Computed values

NiCu₅ in P3̄m1, #164, (101̄0) surface plane, slab thickness = 6.5 Å
functional: hybrid DFT (HSE06)
near-Fermi-level density of states (DOS, window half-width ≈ 0.2 eV): 0.236 states/eV per atom
electron spin polarization in an energy window around E_F: -8.94 %
largest on-site spin moment: 0.898 Bohr magnetons

GaBNP in Pmc2₁, #26, neutral N monovacancy (V_N), 32-atom simulation cell
functional: DFT (r2SCAN)
remark: doubtful: the result may have an error that comes from the set-up or the analysis
average outward movement of the atoms coordinating the defect site: 0.430 angstrom

SrAgVO4 in P21/m, Ti substituting for V, 1 in 4
functional: HISS
calculated maximum bandgap in the neighbourhood of the Fermi energy: 2.515 eV
calculated gap between the highest occupied and lowest unoccupied levels: 2.166 eV
net magnetic moment of the simulation cell (spin only): 1 Bohr magnetons
largest on-site spin moment: 0.470 Bohr magnetons

Cs₅HBr₄ in I4/mmm, #139
functional: hybrid DFT (HSE06)
calculated band gap: 3.6 eV